Computed values

We ran LAK ΔSCF on r2SCAN geometries on a Zn atom (neighbours O at 1.85, 1.85 and 2.13 Å; nearest metal In at 3.23 Å; 1.99 Å from the defect) at an O vacancy (charge +2; the missing O was bonded to 2 In and 1 Zn; nearest metals Zn at 2.0 Å, In at 2.0 Å, In at 2.6 Å, Ga at 3.1 Å and Ga at 3.2 Å) in a-InGaZnO$_{4}$ (cooling rate 270 K/ps) (remark: not checked against measurements; a learned potential made the glass; without the cell's charged background, about 0.2 eV higher per unit of positive charge) and found that its core-level Zn 2p binding-energy shift (relative to its element's mean in the defect-free film) is 0.63 eV.